RbKPbO3 in #15 by DFT (r2SCAN) -> ρ 5.32 g/cc, signed distance to the hull of all other phases (positive above) 10 meV per atom, E_coh 3.52 eV per atom
KNi2CrF8 in #12 by r2SCAN+U+rVV10 -> ρ 3.40 g/cc, signed distance to the hull of all other phases (positive above) 78 meV per atom
cubic rubidium calcium fluoride by DFT (PBE) -> ρ 3.29 g/cc, signed distance to the hull of all other phases (positive above) -20 meV per atom, E_coh 4.68 eV per atom [measured: density = 3.429 g/cm³ (cubic perovskite, 298 K, X-ray density)]
calcium copper titanate in #204 by DFT (r2SCAN) -> ρ 5.06 g/cc, signed distance to the hull of all other phases (positive above) 4 meV per atom, E_coh 5.91 eV per atom
CsCdSb in #194 by r2SCAN+rVV10 -> ρ 5.12 g/cc, E_coh 2.15 eV per atom
BePdF6 in #1 by DFT (r2SCAN) -> ρ 4.15 g/cc, signed distance to the hull of all other phases (positive above) 24 meV per atom, E_coh 3.79 eV per atom
BaCaZr2O6 in R3 by DFT (r2SCAN) -> ρ 5.36 g/cc, signed distance to the hull of all other phases (positive above) 42 meV per atom, E_coh 6.81 eV per atom
Pb2SbF7 in #63 by DFT (PBE) -> ρ 6.47 g/cc, signed distance to the hull of all other phases (positive above) 24 meV per atom, E_coh 4.00 eV per atom
Pd3Hg3Pb4 in #229 by DFT (r2SCAN) -> ρ 12.36 g/cc, signed distance to the hull of all other phases (positive above) 11 meV per atom, E_coh 2.68 eV per atom, total density of states (TDOS) at E_F 0.31 per eV per atom
NaCaYF6 in #143 by DFT (r2SCAN) -> ρ 4.05 g/cc, signed distance to the hull of all other phases (positive above) -6 meV per atom, E_coh 5.49 eV per atom
NaTlS3 in #36, treated as non-magnetic by r2SCAN+rVV10 -> ρ 4.56 g/cc, E_coh 3.08 eV per atom
rhombohedral iron(III) fluoride by r2SCAN+U -> ρ 3.65 g/cc [measured: density = 3.52 g/cm³ (293 K)]
CeMoO3 in #62 by r2SCAN+U -> ρ 7.10 g/cc, signed distance to the hull of all other phases (positive above) -41 meV per atom
V2MoO6 in #14 by r2SCAN+U -> ρ 5.20 g/cc
TiCCl5F3 in P-1 by r2SCAN+rVV10 -> ρ 2.30 g/cc, E_coh 3.89 eV per atom
GdCr2GaGe in #107 by DFT (r2SCAN) -> ρ 7.20 g/cc, signed distance to the hull of all other phases (positive above) 58 meV per atom, E_coh 3.96 eV per atom, total density of states (TDOS) at E_F 0.38 per eV per atom
CsH4BO4 in #82 by DFT (PBE) -> ρ 2.75 g/cc, signed distance to the hull of all other phases (positive above) 20 meV per atom, E_coh 4.37 eV per atom
MnThBr6 in #146 by DFT (r2SCAN) -> ρ 4.50 g/cc, signed distance to the hull of all other phases (positive above) 21 meV per atom, E_coh 3.83 eV per atom
Ge(OH)2 in #164 by r2SCAN+rVV10 -> ρ 3.49 g/cc, signed distance to the hull of all other phases (positive above) 407 meV per atom, E_coh 3.69 eV per atom
KMoSe2 in #227 by DFT (PBE) -> ρ 4.93 g/cc, signed distance to the hull of all other phases (positive above) 301 meV per atom, E_coh 3.64 eV per atom
Fe2OBr4 in C2/m by r2SCAN+U -> ρ 3.96 g/cc, signed distance to the hull of all other phases (positive above) 63 meV per atom
gamma-molybdenum monocarbide by DFT (r2SCAN) -> ρ 8.67 g/cc, signed distance to the hull of all other phases (positive above) -60 meV per atom, E_coh 6.78 eV per atom, total density of states (TDOS) at E_F 0.19 per eV per atom [measured: density = 8.7 g/cm³ (γ, hexagonal)]
Mn2VSn in #225 by DFT (r2SCAN) -> ρ 7.25 g/cc, signed distance to the hull of all other phases (positive above) -42 meV per atom, E_coh 3.78 eV per atom, total density of states (TDOS) at E_F 0.19 per eV per atom
CsTlO in #12 by DFT (r2SCAN) -> ρ 6.84 g/cc, E_coh 2.95 eV per atom
NaCrO3 in #15 by DFT (PBE) -> ρ 2.92 g/cc, signed distance to the hull of all other phases (positive above) 54 meV per atom, E_coh 4.81 eV per atom
zinc hydroxide in #36 by r2SCAN+rVV10 -> ρ 4.08 g/cc, signed distance to the hull of all other phases (positive above) 29 meV per atom, E_coh 3.69 eV per atom [measured: Zn(OH)2 (P212121): density = 3.03 g/cm³]
aluminum phosphate-5 in #184 by r2SCAN+rVV10 -> ρ 1.68 g/cc, signed distance to the hull of all other phases (positive above) 45 meV per atom, E_coh 5.96 eV per atom [measured: AlPO4 (phase not stated): density = 2.566 g/cm³ (298 K)]
KAuTe in #187 by DFT (PBE) -> ρ 6.09 g/cc, signed distance to the hull of all other phases (positive above) 5 meV per atom, E_coh 2.79 eV per atom, total density of states (TDOS) at E_F 0.042 per eV per atom
Ca2InCr3O8 in #166 by r2SCAN+U -> ρ 4.60 g/cc, signed distance to the hull of all other phases (positive above) 74 meV per atom
P3N3Br10 in Cm by r2SCAN+rVV10 -> ρ 3.19 g/cc, signed distance to the hull of all other phases (positive above) 84 meV per atom, E_coh 2.75 eV per atom
Fe3O2Br5 in #63 by r2SCAN+U+rVV10 -> ρ 3.62 g/cc
calcium titanate in #161 by r2SCAN+U -> ρ 3.98 g/cc, signed distance to the hull of all other phases (positive above) 12 meV per atom [measured: CaTiO3 (perovskite, Pnma): density = 4 g/cm³ (specific gravity)]